crystal & symmetry & system & theory & net magnetization [μB/atom] \\
\hline
Ti2WMoCo8 & P3m1 & at 6 GPa & AM05 & 0.4 \\